Computed values

[PBE0] HfSeTe [#10], under uniaxial strain of +2.4% in the [100] direction, other dimensions fixed: theoretical energy gap = 0.00 eV
[PBEsol] AgBiO₂ [#166]: V/N = 14.9 A^3/atom
[PBE] RuSi [#194], hexagonal wurtzite as starting point (remark: doubtful: it includes the strain energy of another functional's geometry): E − E(P213) = 596.2 meV per atom
[PBE] NaNbO₃ [#160]: ΔE_f = -2.52 eV per atom; vs measured: NaNbO3 (Pbcm): formation enthalpy -1315.9 kJ/mol (298 K)
[PBE+D3(BJ)] ReS₃SeSn [#156]: theoretical energy gap = 0.00 eV
[HSE06@PBE] beta-Hg₂MoO₄: theoretical energy gap = 2.90 eV
[GFN1-xTB (tight binding)] ordered Si₀.₅Ge₀.₂₅Sn₀.₂₅ [#115], (001) plane strained biaxially by +1.5%, remaining dimensions unchanged: E(ε) − E(0) = 5.547 meV per atom, mean in-plane normal stress in the tension-positive convention = 2.278 GPa
[PBEsol] F₆MnRb₂ [#225]: magnetic moment per atom = 0.33 Bohr magnetons per atom